Simulation summary

Crystal; Space group; Theory; Result
mazorite (Ba3P2O8); -; G₀W₀@r²SCAN (with r²SCAN's spin-orbit coupling added); "computed smallest direct gap from G0W0 with spin-orbit coupling 8.37 eV; computed ΔEg (direct minus fundamental, SOC-corrected G0W0) 0.04 eV"
NaLi2Ba3F9 (sodium lithium barium fluoride); P63/mmc; r2SCAN; computed band gap 7.5 eV